First-principles data

[r2SCAN meta-GGA] Ca3Cu4 (#63): energy of formation = -0.10 eV per atom